Calculated properties

CaCdO7V2 (C2, #5) | DFT-LDA (remark: doubtful: it includes the strain energy of another functional's geometry) | energy of mixing ΔE_mix (reference states: Cd2V2O7 and Ca2V2O7, both in space group C2/m): 2.721 meV/atom